Calculated properties

Compound  Space group  Case  Theory  Result
SrCaZn4P4  C2/m  (010) surface, 6.0 Å film  r²SCAN  mean NN distance 2.489 angstrom; film thickness (nucleus to nucleus) 4.404 angstrom; shortest interatomic distance 2.360 angstrom
SnGe3(11-20)  R3m  8.3 Å film, hydrogen-capped  GGA-PBEsol  electron affinity (EA) 3.7 eV
WMo2ReSe8  Imm2  substitutional P impurity at the Se site (PSe) (site 3 of 4), 12.5% P  r²SCAN+D3(BJ)  lattice parameter along the a axis 3.310 angstrom; cell length b 24.97 angstrom; unit cell dimension c 5.686 angstrom; ⟨d_NN⟩ (dopant site, 3-fold coordination) 2.410 angstrom; ΔV_atom/V_atom -4.051 %
TaNb5N6  Pmm2  -  HSE  theoretical highest occupied to lowest unoccupied eigenvalue gap 0.000 eV